When a Bi atom occupying a Te lattice site (Bi_Te) (next to 3 Cd and 1 Mg) in ordered Mg0.5Cd0.5S0.25Te0.75 (P1) (1/12 substitution) is calculated with hybrid DFT (HSE06) (remark: doubtful: it includes the strain energy of another functional's geometry), the ΔE_sub is 2.4 eV.
We ran r²SCAN+D3(BJ) on an I atom occupying a Se lattice site (I_Se) in skippenite (Bi2Se2Te) (1/14 substitution) (remark: doubtful) and found that its ΔE_sub is 0.3 eV.